[PBEsol+SOC] L10 VPt: density of states within about 0.2 eV of the Fermi level = 0.685 states/eV per atom
[SCAN] tungsten diarsenide (WAs2) (space group C2/m), +2.4% (100) biaxial strain: reflectance at 589 nm = 47.73 %, refractive index at 589 nm = 4.600, extinction coefficient at 589 nm = 1.961, refractive index at 193 nm = 1.942, extinction coefficient at 193 nm = 3.145
[HSE06+D3] C2H7N3O2 (space group P-1), -2.4% (010) biaxial strain: electron effective mass = 3.23 electron masses
[HSE] NaN3 (space group R-3m): theoretical band gap = 5.32 eV
[HSE] wurtzite cadmium selenide (space group P6_3mc): lattice constant a = 4.348 Å, lattice constant c = 7.088 Å, density = 5.478 g/cm³, mean distance to the nearest neighbour = 2.659 Å, shortest distance from Cd to its first shell of neighbours = 2.659 Å, longest distance from Cd to its first shell of neighbours = 2.665 Å; vs experiment: a = 4.3, c = 7.02 Å (hexagonal, single crystal), density 5.74 g/cm³ (300 K)
[r²SCAN] HfMnRhGe (space group F-43m): bulk modulus = 207 GPa
[PET-OMAD-S (machine-learned potential)] Ca2MgNi4Al3 (space group P-4m2), uniaxial [001] strain of -0.8%: volume = 16.9 Å³ per atom
[PET-OMat-S (machine-learned potential)] Ga3Te2Se2 (space group C2/m): bulk modulus = 32 GPa
[LC-ωPBE] Zr2RuNiBi2 (space group I-42d): theoretical smallest direct gap = 4.747 eV, shear modulus (Hill average) = 82.36 GPa, Young's modulus (Hill average) = 210.5 GPa, elastic constant C11 = 279.9 GPa, elastic constant C12 = 96.16 GPa, elastic constant C13 = 97.54 GPa
[r²SCAN] Pd6PbSb (space group C2/m), ordered variant in C2/m: density of states within about 0.4 eV of the Fermi level = 0.427 states/eV per atom, energy relative to the P4/mmm order = -0.304 meV/atom
[HSE] Pt2MoS6 (space group C2/m): largest spin moment on one atom = 1.596 μB
[r²SCAN] Nb5Mo3 (space group P4/mmm), -2.4% uniaxial strain along [001]: lattice constant a = 3.252 Å, lattice constant c = 12.70 Å, density = 9.297 g/cm³, mean distance to the nearest neighbour = 2.769 Å, shortest distance from Nb to its first shell of neighbours = 2.761 Å, longest distance from Nb to its first shell of neighbours = 3.252 Å